Computed values

At the r2SCAN+rVV10 level, a single Ag adatom on bare InAs(110) shows a distance to the nearest As atom (at the easiest hop's saddle) of 2.67 Å, a height above the clean surface's outermost atom (at the easiest hop's saddle) of 0.25 Å, a Bader charge (at the easiest hop's saddle) of 0.00 e and a magnitude of its Hirshfeld spin moment (at the easiest hop's saddle) of 0.23 μB.